Crystal	System	Method	Mean bond length from Ti to ammonia [Å]	Mean bond length from Ti to hydroxide [Å]	Number of hydrogen bonds donated to the outer waters	Number of hydrogen bonds accepted from the outer waters
aqueous [Ti(NH$_3$)(OH)$_4$] complex	trigonal bipyramidal, singlet	B3LYP-D4/C-PCM with 12 explicit outer waters	2.268	1.858	5	5